Simulation summary

monoclinic Sr4Cu2Al3(110) surface (C2/m), 15.5 Å thick | hybrid DFT (HSE06) | N(E) within ~0.2 eV of EF: 0.555 states/eV per atom
orthorhombic LaZr2NiN4 (Cmcm), substitutional Zn impurity at the Ni site (Zn_Ni), 1/4 substitution | DFT-PBEsol | N(E) within ~0.4 eV of EF: 0.333 states/eV per atom
Cu4Si2SeS5 (Cm) | SCAN0 | theoretical band gap: 3.26 eV
trigonal Hf2TaC2N (P3m1), neutral N antisite on the C site (N_C) (next to 3 Hf and 3 Ta), 54 atoms per supercell | HSE12s | N(E) within ~0.4 eV of EF: 0.216 states/eV per atom
hexagonal Ti5Co(10-10) surface (P63/mmc), 14.1 Å thick | MEAM (force field) | surface formation energy: 2.53 J/m2
tetragonal Ti2Pt(100) surface (I4/mmm), 11.0 Å thick | DFT-PBEsol | N(E) within ~0.2 eV of EF: 0.923 states/eV per atom
KPbBi (P63mc) | hybrid DFT (HSE06) | theoretical band gap: 0.37 eV
orthorhombic Cu3Al (Pmmn), substitutional Au impurity at the Cu site (Au_Cu) (site 2 of 2), 1/24 substitution | MACE-MPA-0 (machine-learned potential) | substitution energy E_sub: -0.04 eV
rhombohedral PdCu6 (R-3m) | hybrid DFT (HSE06) | N(E) within ~0.4 eV of EF: 0.228 states/eV per atom
tetragonal CoRuCuAl3 (I4/mmm) | SCAN (remark: doubtful: the average over energy may be far from the value at the Fermi level itself, and can even change the other way) | N(E) within ~0.4 eV of EF: 0.297 states/eV per atom
tetragonal CrGaAl2 (I4/mmm), neutral Al antisite on the Ga site (Al_Ga), 32-atom simulation cell, with respect to the elemental phases | SevenNet-0 (machine-learned potential) | ΔEf: -0.29 eV
cubic RhZnSn (F-43m) | DFT-PBEsol | N(E) within ~0.2 eV of EF: 0.501 states/eV per atom | mean carrier speed at the Fermi energy: 8.372 10⁵ m/s | Voigt–Reuss–Hill shear modulus: 24.76 GPa | E_Hill: 69.61 GPa | c11: 150.6 GPa | c12: 109.6 GPa